Simulation summary

[DFT (PBE)] CaF2-type CoSi2, Cu_Co center, on 1 of 8 sublattice sites: substitution energy = 1.41 eV
[DFT (PBE)] NbO4Sc (P21), O_i^{×} center, 24-atom supercell: largest shift of a host atom = 0.393 Å
[DFT-LDA] BrGe2P (Pmn21), 2D slab, number of layers: 1: cleavage energy = 0.19 J/m2
[HSE06 hybrid DFT] rocksalt CdS(110), film thickness 13.3 Å: ionization energy = 5.49 eV; vs expt.: CdS (phase not stated): ionisation energy = 6.7 eV (single crystal, (110) face, 1x1 surface)
[HSE06 hybrid DFT] CGeSi10Sn8 (P1) (remark: doubtful: the step to a band edge, which was taken from another method's bands, may not hold here): computed band gap = 0.00 eV
[r2SCAN meta-GGA] AsMg3Sb (C2/m): highest zone-centre vibration of the computed cell = 323.9 cm⁻¹
[DFT (PBEsol)] CdCsN2Y (P-4m2): lattice constant a = 4.175 Å, lattice constant c = 6.874 Å, density = 5.021 g/cm³, mean distance to the nearest neighbour = 2.491 Å, mean distance from Cs to its 6 nearest neighbours = 3.290 Å
[r2SCAN meta-GGA] B3Fe4(001) (C2/c), film thickness 7.5 Å: density of states within about 0.2 eV of the Fermi level = 0.465 states/eV per atom, spin polarisation near the Fermi level = -12.54 %, largest spin moment on one atom = 2.791 μB
[DFT (PBEsol)] Si4Ti3V (Pmmm), Zr_Ti center (site 3 of 3), on 1 of 12 sublattice sites: density of states within about 0.4 eV of the Fermi level = 0.643 states/eV per atom
[DFT (PBEsol)] CdSe2O5 (C2/c), (001) surface, 7.8 Å film: electron affinity = 3.49 eV
[PBE+D3(BJ)] BiSbTe3 (P21/m), 2D slab, number of layers: 1: mean distance to the nearest neighbour = 3.024 Å, height between the outermost atoms = 7.509 Å, lattice constant a = 4.287 Å, lattice constant b = 7.435 Å
[MACE-MPA-0 (machine-learned potential)] In2NP (R3m), neutral In vacancy (next to 3 N and 1 P), 28-atom cell, from the pure elements: formation energy = 2.59 eV
[r2SCAN meta-GGA] Ge3O8Si (Pmmm), Sb_Ge center (site 3 of 3), on 1 of 12 sublattice sites: computed widest gap near the Fermi level = 2.473 eV, computed gap between filled and empty levels = 0.000 eV
[DFT (PBEsol)] N4Ti3Zr(110) (P4/mmm), film thickness 6.5 Å: work function = 2.73 eV
[PET-OMat-S (machine-learned potential)] L12 Pd3Pt (Pm-3m): volume = 15.3 Å³/atom
[MACE-MPA-0+D3(BJ) (machine-learned potential)] AlN2Sc (P4/mmm), V_N^{×} center (next to 4 Al and 2 Sc), supercell size: 32 atoms, reference: pure elements: formation energy = 2.24 eV
[r2SCAN+rVV10] orthorhombic InS(010) (Pnnm), film thickness 21.3 Å: work function = 4.41 eV
[revPBE+D3(BJ)] ilmenite-type AsLiO3(11-20), film thickness 7.2 Å (remark: doubtful: it includes the strain energy of another functional's geometry): surface energy = 1.41 J/m2
[DFT-LDA] AlInPSb (P-4m2), S_P center (next to 4 Al), on 1 of 8 sublattice sites (remark: doubtful: it includes the strain energy of another functional's geometry): substitution energy = -0.26 eV
[DFT (PBEsol)] AsNbPTa (Imm2): formation energy = -0.87 eV/atom
[PBE+D3(BJ)] MoNbSe8W2 (P3m1), P_Se center (site 4 of 8), on 1 of 24 sublattice sites (remark: doubtful): density of states within about 0.4 eV of the Fermi level = 0.301 states/eV per atom
[DFT (PBEsol)] HfO8TiV2 (Pmmm): largest spin moment on one atom = 1.016 μB
[DFT (PBE)] Au3CuSn4 (C2/m): shortest distance between two atoms = 2.647 Å
[PET-OMat-S (machine-learned potential)] CoNiGeSi (Pmn21): volume = 12.7 Å³/atom